Computed values

- bare TiO2 anatase (101) surface, surface Ti atom (bonded to 5 O, and to N of the adsorbate; 0.6 Å below the adsorbate-free surface's top heavy atom) beside intact adsorbed SiMe3(NMe2), coverage 0.86 per nm²: r²SCAN ΔSCF on r²SCAN+rVV10 geometries (remark: its lab check passed, but had no case like this; less sure for a transition metal in a compound) initial-state contribution to the substrate-referenced titanium 2p3/2 binding-energy shift -0.07 eV